Mg2Pt5Sb [Pbam] / r²SCAN / magnitude of C$_Q$(Sb) 102 MHz / max. NQR freq. (Sb) 30.3 MHz
Zr3FeRh2 [P4/mmm] / r²SCAN / Zr–Fe nearest-neighbor distance 2.78 Å / Zr–Rh nearest-neighbor distance 2.80 Å